DFT results

formula  symmetry  functional  valence-band spin-splitting energy [meV]  linear spin-splitting coefficient for holes [eV Å]  CB spin splitting [meV]  spin-splitting parameter α of the conduction band [eV Å]
KAuZrS3  P2_1/m  r2SCAN with spin–orbit coupling  0.00  0.00  0.00  0.00